Compound, Symmetry, Theory, Result
CuTiZr₄, P4/mmm, r2SCAN, net magnetization 0.00 μB/atom
BrCl₇Pu₃, P3m1, r2SCAN+rVV10, magnetic moment at the Pu site 4.96 μ_B; magnetic moment at the Br site -0.03 μ_B
In₂Ir₂MgRhY₃, Amm2, r2SCAN, EFG tensor eigenvalue V_zz for Mg -0.69 ×10²¹ V/m²; magnesium electric field gradient (EFG) asymmetry parameter 0.66; Mg quadrupolar coupling constant C_Q (absolute value) 3.30 MHz; highest nuclear quadrupole resonance frequency of magnesium 0.924 MHz; EFG tensor eigenvalue V_zz for Rh -7.72 ×10²¹ V/m²; rhodium electric field gradient (EFG) asymmetry parameter 0.04
F₈Li₂NaTi, P2/m, r2SCAN, effective density of states for holes at T = 300 K 9.2e+20 per cm³; energy separation to the next valence band of the same spin 0.16 eV; energy spacing ΔE between the α- and β-spin valence-band tops 0.16 eV